When a native Si interstitial in 3C-silicon carbide [No. 216] (net spin 0 μB at charge +4 and 1 μB at charge +3) is calculated with DD-r²SCAN, the mass-weighted displacement ΔQ between the charge states (+4/+3) is 0.37 amu^½ Å and the largest displacement of an atom between the charge states (+4/+3) is 0.02 Å.